| Formula | Symmetry | Case | measured | Theory | Remark | Ionization potential [eV] |
|---|---|---|---|---|---|---|
| WSSe | R3m | sheet, 3 layers | - | rVV10 | doubtful | 3.64 |
| zinc-blende InP | F-43m | (110) surface, 8.4 Å film | ionisation energy = 5.77 eV (single crystal, (110) face, 1x1 surface) | PBE+D3(BJ) | - | 5.33 |
| BiZnHgBr (11-20) surface | P3m1, No. 156 | 4.7 Å thick layer | - | DFT-PBEsol | - | 5.01 |
| BiSbSeTe2 | P21/m, No. 11 | 2D sheet, 2 ML | - | HSE06@PBE | - | 5.08 |
| β-Ge3N4 (0001) surface | - | 7.7 Å thick layer | - | PBE0@PBE | - | 7.20 |
| NaNCO (11-20) surface | R3m, No. 160 | 6.9 Å thick layer | - | HSE06@PBE | - | 7.25 |
| Si (111) surface | - | H-terminated 12.6 Å slab | - | DFT-r2SCAN | - | 4.91 |
| Ba2CaB2O6 | C2/m | (100) surface, 4.2 Å film | - | DFT-PBEsol | - | 3.70 |
| HfO2 | - | (001) film, about 10 Å thick, with Se for the outermost O | - | HSE06@PBE | - | 7.10 |
| InGaAs2 | P3m1 | (11-20) surface, 8.4 Å film | - | DFT-r2SCAN | - | 5.36 |
| LiSbSe2 (010) surface | Cm, No. 8 | 8.4 Å thick layer | - | DFT-PBE | - | 4.97 |
| HfSSe | - | neutral Se-on-S antisite (site 1 of 3) in a sheet, 27-atom cell | - | DFT (LDA) | - | 5.78 |
| ZnCd3Se4 | I-42m | sheet, 3 layers | - | HSE06@PBE | - | 6.32 |
| MoSTe | - | 2D sheet | - | DFT-HSE06 | doubtful | 6.31 |
| trigonal NbLiO3 (11-20) surface | - | 10.3 Å thick layer | - | DFT-PBEsol | - | 6.98 |
| MoO3-II | - | 2D sheet, 2 ML | MoO3 (Pnma): ionisation energy = 9.5 eV | rev-vdW-DF2 | - | 8.68 |
| GaInS3 (11-20) surface | R3c, No. 161 | 6.4 Å thick layer | - | optB88-vdW | - | 6.38 |
| SiGe (100) surface | Pmma, No. 51 | H-terminated 4.0 Å slab | - | DFT-PBE | - | 5.05 |
| GaTe | - | 2D sheet | - | DFT (LDA) | - | 5.21 |
| Sc4SeS5 | - | 2D sheet | - | DFT (LDA) | doubtful | 6.69 |
| NbTaAsP (010) surface | Imm2, No. 44 | 3.4 Å thick layer | - | revPBE | - | 4.88 |
| BiSbTe3 | C2/m, No. 12 | 2D sheet, 2 ML | - | PBE+D3 | - | 4.80 |
| Li3Na3Sb2 (11-20) surface | P3m1, No. 156 | 12.7 Å thick layer | - | DFT-PBE | - | 3.56 |
| SnGeSe2S2 | - | 2D sheet | - | DFT-PBEsol | - | 6.03 |
| PbF2 (001) surface | P212121, No. 19 | 12.1 Å thick layer | - | DFT-PBEsol | - | 6.44 |
| HgMgSeTe (11-20) surface | P3m1, No. 156 | 4.4 Å thick layer | - | HSEsol | - | 6.41 |
| Al5InSe4S2 | - | sheet | - | SCAN | doubtful | 5.86 |
| MoSeTe | Pmma, No. 51 | 2D sheet, layer count 1 | - | HSE06@PBE | - | 5.08 |
| YScO3 (100) surface | C2/m, No. 12 | 5.8 Å thick layer | - | DFT (LDA) | - | 5.88 |
| WSTe | P63mc, No. 186 | 2D sheet, 2 ML | - | PBE+D3(BJ) | doubtful | 3.14 |
| TiS3 | - | 2D sheet | - | DFT-HSE06 | - | 5.78 |
| Sb2S3 | - | 2D sheet | - | DFT (LDA) | - | 5.50 |